Computed values

Task: estimate the r2SCAN meta-GGA result for orthorhombic MgZnLa₂In₂ (No. 63).
Answer: volume 27.8 Å³/atom

Q: What does DFT (PBEsol) give for tetragonal Pb₄SnSe₂Te₃ (No. 107)?
A: The volume is 31.0 Å³/atom.

Q: What does DFT (PBEsol) give for PbSnBi2 (I-42d)?
A: The volume is 42.6 Å³/atom.

Q: What does MACE-MPA-0 (machine-learned potential) give for tetragonal VMo₅Sn₂ (No. 115)?
A: The volume is 16.5 Å³/atom.

Task: estimate the PET-OMat-S (machine-learned potential) result for rhombohedral Pb₄Sn₃Se₂Te₅ (No. 160) (-0.75% biaxial strain in the (0001) plane).
Answer: volume 32.7 Å³/atom

Q: What does r2SCAN meta-GGA give for rhombohedral Sc₂C₃N₆ (No. 167) (at 2.5 GPa)?
A: The volume is 13.1 Å³/atom.

Task: estimate the r2SCAN meta-GGA result for monoclinic In₆O₃N₂ (No. 12).
Answer: volume 15.1 Å³/atom

Q: What does DFT (PBEsol) give for tetragonal MgY₂Ag (No. 99)?
A: The volume is 24.5 Å³/atom.